First-principles data

compound; space group; system; lab value; theory; result
Ga4PAs3; Amm2; Se substituting for As (site 1 of 2), under -1.5% of biaxial strain in the (001) plane, 1 in 12; -; GGA-PBEsol; "a-axis length 3.905 Å; b lattice parameter 7.806 Å; c-axis length 11.43 Å; doped-site bond distance d_avg, averaged over the 4 nearest neighbours 2.525 Å; ΔV_atom/V_atom 0.756 %"
laitakarite (Bi4Se3); R-3m; -; a = 4.27, c = 39.97 Å (laitakarite type); PBE+D3(BJ); "a-axis length 4.279 Å; c-axis length 39.40 Å"